First-principles data

Q: What does transition-state theory on PBEsol with r²SCAN+rVV10's prefactor give for one Nb adatom at the A step of Re(0001), the step with a square microfacet (remark: the same calculation in r2SCAN+rVV10 missed its lab check on barriers; the prefactor is assumed, and may be tenfold off)?
A: The single-path rate of adatom descent at the step via atomic exchange at 25 °C is 180 s⁻¹, the single-path rate of adatom descent at the step via atomic exchange at 100 °C is 19000 s⁻¹, the single-path rate of adatom descent at the step via atomic exchange at 250 °C is 4.1e+06 s⁻¹ and the single-path rate of adatom descent at the step via atomic exchange at 400 °C is 8e+07 s⁻¹.

Q: What does r²SCAN with HSE06 band edges give for an interstitial manganese atom in cubic Y₂O₃ (remark: a lower state may be missing; an unsure finite-size correction; such peaks were too low in GaN)?
A: The PL band maximum ħω_max for radiative capture of a CBM electron in charge state +3 is 1.92 eV.

Task: estimate the rev-vdW-DF2 result for the reaction 22 TiSi(s) + Ti(C6H6)2(g) → 11 TiSi2(s) + 12 TiC(s) + 6 H2(g) (remark: this method missed its lab check, putting depositions too far uphill).
Answer: E_elec(products) − E_elec(reactants) -7.41 eV, reaction Gibbs energy at 200 °C with all gaseous species at partial pressures of 1 bar -11.70 eV, reaction Gibbs energy at 300 °C with all gaseous species at partial pressures of 1 bar -12.28 eV and reaction Gibbs energy at 400 °C with all gaseous species at partial pressures of 1 bar -12.86 eV

Q: What does rev-vdW-DF2 give for NH₂NH/Ru(0001) precovered with cod at a density of 1.3 nm⁻² (1.59 nm² cell, cod: 1,5-cyclooctadiene)?
A: The shortest N-Ru distance (adsorbate N, surface Ru) is 2.12 angstrom, the internal N-H bond length of the adsorbate is 1.03 angstrom and the nitrogen–nitrogen bond length in the adsorbate is 1.45 angstrom.